Compound  Case  Functional  Remark  O 1s binding energy shift in the initial-state approximation, relative to the O mean in the pristine film [eV]  ΔE<sub>B</sub>(O 1s, initial state) with respect to the same site in the defect-free cell [eV]
a-InGaZnO (In:Ga:Zn = 1:1:2)  O atom (neighbours Ga at 1.97 Å (which has 4 O), Ga at 1.98 Å (4 O), Zn at 1.99 Å (4 O), In at 2.31 Å (5 O); 1.99 Å from the defect) at an O vacancy (charge +2; the missing O was bonded to 1 Ga and 3 Zn; nearest metals Zn at 1.7 Å, Zn at 2.4 Å, Ga at 2.4 Å, Zn at 3.0 Å and Ga at 3.3 Å)  r2SCAN meta-GGA  not checked against measurements; a learned potential made the glass; includes a lasting rearrangement of the glass; without the cell's charged background, about 0.2 eV higher per unit of positive charge; with the core hole its sign may differ  0.46  0.98
a-InGaZnO (In:Ga:Zn = 1:4:1)  O atom (bonded to 1 In, 1 Ga and 1 Zn; 2.74 Å from the defect) at interstitial H (charge -1; as H on metal; nearest metals Zn at 1.7 Å, Zn at 1.7 Å, Ga at 2.6 Å, Ga at 3.1 Å and In at 3.3 Å)  r2SCAN meta-GGA  not checked against measurements; a learned potential made the glass; usually not the lowest form at this charge; without the cell's charged background, about 0.2 eV higher per unit of positive charge; with the core hole its sign may differ  -0.67  -0.22
a-InGaZnO (In:Ga:Zn = 2:1:1)  O atom (bonded to 1 In, 2 Ga and 1 Zn; to 2 Ga and 1 Zn without the defect; 3.09 Å from the defect) at interstitial H (charge +1; as a hydroxyl; nearest metals Ga at 2.4 Å, Ga at 2.6 Å, Ga at 2.8 Å, In at 3.1 Å and Zn at 3.1 Å)  r2SCAN meta-GGA  not checked against measurements; a learned potential made the glass; without the cell's charged background, about 0.2 eV higher per unit of positive charge; with the core hole its sign may differ  0.93  0.17
a-InGaO (In:Ga = 1:5)  O atom (neighbours Ga at 1.88 Å (which has 4 O), Ga at 2.04 Å (4 O), Ga at 2.04 Å (4 O), In at 2.19 Å (6 O); 2.34 Å from the defect) at interstitial H (charge -1; as H on metal; nearest metals Ga at 1.6 Å, Ga at 1.9 Å, Ga at 2.6 Å, Ga at 2.9 Å and Ga at 3.0 Å)  r2SCAN meta-GGA  not checked against measurements; a learned potential made the glass; usually not the lowest form at this charge; without the cell's charged background, about 0.2 eV higher per unit of positive charge; with the core hole its sign may differ  0.38  -0.72